Calculated properties

[r²SCAN] TiPd5In4 [P4/mmm]: shear modulus G = 40.5 GPa, Young's modulus E = 111 GPa, Poisson's coefficient ν = 0.37, crystallographic density Dx = 10.1 g/cm³, B = 138 GPa, AU = 1.2
[r²SCAN] RhV3Ta2 [P63/mmc]: shear modulus G = 95.0 GPa, Young's modulus E = 251 GPa, Poisson's coefficient ν = 0.32, crystallographic density Dx = 11.4 g/cm³, B = 230 GPa, AU = 0.01